First-principles data

Formula	Space group	Case	Method	Remark	Result
Sc2Zr3CoNi4Sn5	C2	(40-1) surface	r2SCAN	-	surface formation energy 1.76 J/m²
orthorhombic Cd2InO5B	No. 55	-	r2SCAN	-	formation enthalpy -1.83 eV/atom
tetragonal HfScN2	No. 129	-	r2SCAN	-	magnetic moment 0.00 μB per atom
KTcO3	Pm-3m	-	r2SCAN	-	shear modulus of elasticity 124 GPa; E 308 GPa
H-type La2Si2O7	P-1	(001) surface, against: SiC	r2SCAN	-	IE (semilocal DFT) 6.73 eV; EA (semi-local DFT) 1.49 eV
rhombohedral Y3As5O12(4-3-11) slab	No. 146	-	r2SCAN	perhaps lowered by a distortion	surface formation energy 0.72 J/m²
orthorhombic Al4Zr6N3	No. 63	-	LDA	-	formation enthalpy -1.22 eV/atom
KV3S6	P-62m	(0001) surface, another cut	r2SCAN	may be polar	surface formation energy 0.47 J/m²